Formula & Symmetry & Theory & Bulk modulus [GPa] \\
\hline
Hf3Fe8Sn & R3m & DFT (r2SCAN) & 157 \\
K2Hg6Sn & P-3m1 & DFT (r2SCAN) & 25 \\